{"compound": "ScAl3N4(010)/Au(111) interface", "method": "r²SCAN+rVV10", "remark": "this method missed its lab check", "static εzz of the film (z along the normal)": 9.18}
{"compound": "Cu2CdGeTe4(110)/As2S3(010) heterojunction", "method": "r²SCAN+rVV10 with HSE06 band edges", "valence band offset of Cu2CdGeTe4 with respect to As2S3 [eV]": 1.50, "conduction band offset of Cu2CdGeTe4 with respect to As2S3 [eV]": -0.68}